Computed values

We ran rev-vdW-DF2 on Ir(CF3C(O)CC(CF3)O)* on Ir(100) and found that its shortest bond from adsorbate Ir to surface Ir is 2.48 Å, its d_min(O–Ir), adsorbate O to surface Ir is 2.10 Å, its d_min(C–Ir), adsorbate C to surface Ir is 2.08 Å, its longest O–C bond in the adsorbed species is 1.39 Å, its longest carbon-carbon bond length in the adsorbate is 1.55 Å and its intramolecular Ir–O bond length of the adsorbed species is 2.04 Å.
We ran PBEsol on r²SCAN geometries on interstitial Ti in amorphous LaAlO3 (total cell charge 0, mean over cells of the lowest-energy site) (remark: not checked against measurements; a learned potential made the glass; charge or spin leaves the guest in some cells) and found that its solution energy referenced to bulk Ti is 1.92 eV and its solution energy relative to a free titanium atom is -3.90 eV.
When gaseous GeF(OH)2 (name: fluorodihydroxogermanium) is calculated with binary-encounter-Bethe (BEB) theory on G0W0 levels//ωB97X-D3(BJ) (remark: not checked against measurements), the total electron ionization cross section at 70 eV is 7.89 Å², the total electron ionization cross section at 100 eV is 8.07 Å², the total electron ionization cross section at 200 eV is 6.91 Å², the total electron ionization cross section at 500 eV is 4.32 Å² and the total electron ionization cross section at 1000 eV is 2.68 Å².
We ran PBE0-D3(BJ) on r²SCAN+rVV10 geometries on the reaction In-O + H2 → In-H + H-O of one molecule with one In-O bond in amorphous In2O3 (at one 2.23 Å bond picked as typical, with the attacked In bonded to 6 O, and the leaving O to 4 In at angles of 101°, 103° and 114° to the bond) (remark: not checked against measurements; a learned potential made the glass; other bonds change too; the search is unsure in glasses with a metal) and found that its pre-reactive complex energy relative to the separated reactants (free molecule and empty glass) is 1.09 eV.